r2SCAN+rVV10 predicts that Na2BaS2 (space group P-3m1) has a computed band gap of 3.5 eV. r2SCAN meta-GGA gives RbPbNbO<sub>4</sub> (space group P2<sub>1</sub>/m) a field gradient Vzz (Rb) of -4.38 ×10²¹ V/m², a field gradient's asymmetry (Rb) of 0.21, a quadrupole coupling size (Rb) of 14.1 MHz, a highest NQR line (Rb) of 7.12 MHz, a field gradient Vzz (Pb) of -34.8 ×10²¹ V/m² and a field gradient's asymmetry (Pb) of 0.57. r2SCAN+rVV10 gives C<sub>14</sub>H<sub>12</sub>F<sub>2</sub>MgO<sub>6</sub> (space group P2<sub>1</sub>/c) a gap slope with pressure of 20.9 meV/GPa, a computed gap slope with log volume of -0.32 eV, a computed least direct gap slope with log volume of -0.57 eV and a hydrostatic bulk modulus of 15.4 GPa. HSE06 hybrid DFT predicts that NaCu<sub>2</sub>ZrCl<sub>8</sub> (space group P-1) has a computed band gap of 0.9 eV. r2SCAN meta-GGA predicts that CuNi4S8 (space group F-43m) has an interband ε2 (0.5 eV) of 6.0, an interband ε2 (0.75 eV) of 12, an interband ε2 (1 eV) of 23, an interband ε2 (1.25 eV) of 26, an interband ε2 (1.5 eV) of 26 and an interband ε2 (2 eV) of 17. r2SCAN meta-GGA predicts that SrTiNbIr2 (space group I-4m2) has a unscreened plasma energy of free electrons of 2.91 eV, a least unscreened plasma energy over polarisations of 2.86 eV, a lowest plasmon of 13.28 eV, a sunlight absorbed by an opaque piece of 51 %, a daylight through a 10 nm film of 30 % and a width of hyperbolic range of 0.00 eV. r2SCAN meta-GGA predicts that CuAu<sub>3</sub>Zn<sub>8</sub> (space group Fmmm) has a permittivity at 633 nm (ε1) of -19 and a permittivity at 633 nm (ε2) of 14. HSE06 hybrid DFT gives Na2CrSbTe4 (space group P2/m) a computed band gap of 0.3 eV.